tetragonal Ag₂BaO₄ (I4₁/a, #88)
functional: DFT-r2SCAN
isochoric specific heat at 298 K: 0.339 J/(g K)

orthorhombic Cl₃F₃N₃P₃ (Cmc2₁, #36)
functional: r2SCAN+rVV10
isochoric specific heat at 298 K: 0.686 J/(g K)

α-NaVO3 (C2/c)
functional: DFT-r2SCAN
isochoric specific heat at 298 K: 0.769 J/(g K)

Na2UO2(BO3) (Cmcm)
functional: r2SCAN+U
isochoric specific heat at 298 K: 0.447 J/(g K)

CoMn3O8 (R-3m)
functional: r2SCAN+U+rVV10
isochoric specific heat at 298 K: 0.577 J/(g K)

La2B4O9 (P-1)
functional: DFT-r2SCAN
isochoric specific heat at 298 K: 0.469 J/(g K)

CaSnTeO6 (P312)
functional: DFT-r2SCAN
isochoric specific heat at 298 K: 0.431 J/(g K)

monoclinic Ge₂P₄Sr₃ (P2₁/c, #14)
functional: r2SCAN+rVV10
isochoric specific heat at 298 K: 0.389 J/(g K)

hexagonal Hf₂N₂S (P6₃/mmc, #194)
functional: DFT-r2SCAN
isochoric specific heat at 298 K: 0.233 J/(g K)

hexagonal Am₄Br₆O (P6₃mc, #186)
functional: r2SCAN+rVV10
isochoric specific heat at 298 K: 0.181 J/(g K)

BaBi2F12 (P-1)
functional: r2SCAN+rVV10
isochoric specific heat at 298 K: 0.406 J/(g K)

tetragonal F₈PbSr₃ (I4/mmm, #139)
functional: DFT-r2SCAN
isochoric specific heat at 298 K: 0.441 J/(g K)

orthorhombic H₂O₅Sr₃V₂ (Immm, #71)
functional: DFT-r2SCAN
isochoric specific heat at 298 K: 0.491 J/(g K)

monoclinic NiO₁₀P₂V₂ (P2₁/c, #14)
functional: r2SCAN+U
isochoric specific heat at 298 K: 0.644 J/(g K)

monoclinic S₄Sn₃ (C2/m, #12)
functional: r2SCAN+rVV10
isochoric specific heat at 298 K: 0.338 J/(g K)

trigonal In₄O₉Sc₂ (P3̄c1, #165)
functional: DFT-r2SCAN
isochoric specific heat at 298 K: 0.425 J/(g K)

Sr6GeO8 (Fm-3m)
functional: DFT-r2SCAN
isochoric specific heat at 298 K: 0.444 J/(g K)

tetragonal MnSe₄Zn₃ (I4̄2m, #121)
functional: DFT-r2SCAN
isochoric specific heat at 298 K: 0.334 J/(g K)

monoclinic BaS₄Sb₂ (P2₁/c, #14)
functional: r2SCAN+rVV10
isochoric specific heat at 298 K: 0.321 J/(g K)

monoclinic N₃Na
functional: DFT-r2SCAN
isochoric specific heat at 298 K: 1.09 J/(g K)

antifluorite Li₂S (Fm3̄m, #225)
functional: DFT-r2SCAN
isochoric specific heat at 298 K: 1.36 J/(g K)

triclinic Ca₂Nb₂O₇ (P1̄, #2)
functional: DFT-r2SCAN
isochoric specific heat at 298 K: 0.557 J/(g K)

cubic C₃Cs₂O₉Sr₂ (I2₁3, #199)
functional: DFT-r2SCAN
isochoric specific heat at 298 K: 0.439 J/(g K)

tetragonal AlPS₄ (P4̄2c, #112)
functional: r2SCAN+rVV10
isochoric specific heat at 298 K: 0.659 J/(g K)